First-principles data

Calculations on In5GeSeS3 [Cm, monoclinic] with BEEF-vdW yield a near-Fermi-level density of states (DOS, window half-width ≈ 0.4 eV) of 0.258 states/eV per atom.
Calculations on the (110) face of Cu2SiS3 [Cmc21, orthorhombic] (16.3 Å thick layer) with DFT-r2SCAN yield an ionization potential of 5.4 eV.
Calculations on a P-on-S substitution (3-fold site) in a sheet of Pd3V2S8 (palladium vanadium sulfide) (3.12% P substitution) with DFT-PBEsol yield a largest atomic spin magnetic moment of 0.252 μB.
With DFT-r2SCAN, we obtain for the (11-20) surface of BaThSb2 [R-3m] (4.6 Å film) an ionization potential of 4.1 eV.
Calculations on the Ta-Au-Al compound Ta2AuAl [P4/mmm, tetragonal] with MACE-MPA-0 (machine-learned potential) yield an incompressibility of 182 GPa.
Calculations on the (110) surface of Sr2Sc2O5 [C2/m] (7.7 Å film) with HISS yield a calculated band gap of 4.6 eV.
With DFT-HSE06, we obtain for the (010) face of Ba2ZnNAs [P21/m, monoclinic] (4.1 Å thick layer) an average nearest-neighbour interatomic distance of 2.182 Å, a film thickness measured between the outermost atomic centers of 3.144 Å and a minimum interatomic distance of 1.831 Å.
Calculations on Ag2Cu3AuI8 (silver copper gold iodide) [C2, monoclinic] with DFT-HSE06 yield a calculated band gap of 0.0 eV.
With GAM, we obtain for the (10-10) face of Ir-Ga compound IrGa2 [P-62m, hexagonal] (12.3 Å thick layer) a WF of 4.5 eV.
Calculations on the (001) surface of Sc3GeTe2 [Fddd] (6.0 Å film) with DFT-HSE06 yield a calculated band gap of 0.0 eV.
With SevenNet-l3i5 (machine-learned potential), we obtain for the neutral Be vacancy (site 1 of 3) in Be3CdZn3S7 (beryllium cadmium zinc sulfide) [R3m, rhombohedral] (42-atom supercell, referenced to the pure elements) a formation energy E_f of 4.2 eV.
Calculations on Cr3MoC2 (chromium molybdenum carbide) [Fmm2, orthorhombic] with DFT-PBEsol yield a near-Fermi-level density of states (DOS, window half-width ≈ 0.4 eV) of 0.849 states/eV per atom and a Cr2C–Mo2C mixing energy (I4/mcm endmembers as reference) of 59.16 meV/atom.
Calculations on neutral interstitial O in Ti3Si (titanium silicide) [Pm-3n, cubic] (32 atoms/cell) with DFT-HSE06 yield a near-Fermi-level density of states (DOS, window half-width ≈ 0.4 eV) of 0.943 states/eV per atom.
With DFT-PBEsol, we obtain for Mn substituting for W in NbWIr6 [P-6m2] (1 in 6) a near-Fermi-level density of states (DOS, window half-width ≈ 0.4 eV) of 0.492 states/eV per atom, a spin polarization near EF of 11.74 %, a net spin magnetisation per cell of 3.045 μB and a largest atomic spin magnetic moment of 3.034 μB.
Calculations on Li4ZnCdGe2S8 [Amm2, orthorhombic] with rev-vdW-DF2 (remark: doubtful: it includes the strain energy of another functional's geometry) yield a Li2CdGeS4–Li2ZnGeS4 mixing energy (I-42m endmembers as reference) of 4.880 meV/atom.
With DFT (LDA), we obtain for the (110) face of Mg-Zr-Ni compound MgZrNi2 [Fm-3m, cubic] (6.6 Å thick layer) (remark: doubtful: it includes the strain energy of another functional's geometry) a γ_surf of 1.7 J m-2.